First-principles data

Calculations on a 2-atom Bi cluster on Si(111), with one H on each top Si atom (lowest form found, unreacted with the surface) with r2SCAN+rVV10 (remark: this method missed its lab check; rests on an intact structure that is metastable against reacting with the surface) yield a binding energy per atom relative to isolated adatoms (positive = bound) of 1.07 eV and an energy required to detach a single atom from the cluster onto the bare surface as an isolated adatom of 2.13 eV.
Calculations on a 2-atom Au cluster on bare TiN(111), ending in Ti (lowest form found, unreacted with the surface) with DFT-PBEsol (remark: the same calculation in r2SCAN+rVV10 missed its lab check; the program warned about an electronic state; the slab's magnetism may be an artefact) yield a binding energy per atom relative to isolated adatoms (positive = bound) of 0.05 eV, an energy required to detach a single atom from the cluster onto the bare surface as an isolated adatom of 0.09 eV, an excess energy per atom relative to the bulk metal of -0.84 eV and an E$_b$/n relative to isolated gas-phase atoms (positive = bound) of 4.57 eV.